Computed values

Task: estimate the PET-OMat-S (machine-learned potential) result for lanthanum replacing zirconium (LaZr) in Ge2 O6 Zr1 (C2/c, monoclinic) (1 in 4).
Answer: substitution energy E_sub 2.20 eV

Task: estimate the r2SCAN+D3(BJ) result for phosphorus replacing sulfur (PS) in Mo1 S1 Se3 W1 (Pmm2, orthorhombic) (1 in 8).
Answer: substitution energy E_sub 1.78 eV